At the ωB97M-V//ωB97X-D3(BJ) level, the gas-phase DEA reaction AsOCl + e⁻ → AsCl⁻ + O (remark: not checked against measurements) shows an Eth (thermochemical, 0 K) of 3.81 eV. According to r2SCAN+rVV10, the reaction O-H* + HfCl4 → O-HfCl3* + HCl at a full inhibitor layer of butanoic acid (bound by nPrCOOH + OH* → C4H7O2* + H2O; 3.4 per nm²), less one molecule per cell, on amorphous SiO2 with 4.1 OH per nm² (1.45 nm² cell) (remark: not checked against measurements; one patch of a glass that a learned potential made; the slab has a lower form) has an E(adsorbed products) − E(separated reactants) of -1.18 eV.